Compound  Symmetry  Theory  Volume [Å³/atom]
ordered In0.625Ga0.125Al0.25As  Amm2, #38  PET-OMat-S (machine-learned potential)  27.2
Fe4ZnGa  C2/m  SevenNet-0 (machine-learned potential)  12.3